Computed values

Compound, Symmetry, Case, Functional, Remark, Result
MgCd2ZnSe4, "Pm, monoclinic", "neutral interstitial H atom, simulation box of 32 atoms", BEEF-vdW, -, total magnetic moment per cell 0.925 Bohr magnetons; largest atomic spin magnetic moment 0.228 Bohr magnetons
YAuCuIn, -, "(110) thin film, ca. 10 Å thick, outermost gold exchanged for cadmium", LDA, -, calculated band gap 0.00 eV
theta-TaN, -, "Ta-site As, 1/18 substitution", r2SCAN, -, ΔE_sub 5.54 eV
TaCu2Al, "P4/mmm, tetragonal", "(110) surface, 8.1 Å thick", optB88-vdW, doubtful, electronic density of states near the Fermi level (within about 0.2 eV) 0.580 states/eV per atom
BaSr2FeO5, "Immm, orthorhombic", -, PBEsol, doubtful, formation energy -2.40 eV atom⁻¹
Ir3Cu, C2/m, "neutral C interstitial, 36-atom cell", r²SCAN+SOC, -, electronic density of states near the Fermi level (within about 0.4 eV) 0.812 states/eV per atom
Y2Pt3ZnGa4, "C222, orthorhombic", "Pt-site Ni (4-fold site), 1/9 substitution", PBEsol, -, ΔE_sub 0.94 eV
HfPd2Sn, -, "(110) thin film, roughly 9 angstroms thick", PBEsol, -, cell parameter a 4.611 Å; length of lattice vector b 6.521 Å; mean NN distance 2.746 Å; distance between the outermost atomic planes 7.223 Å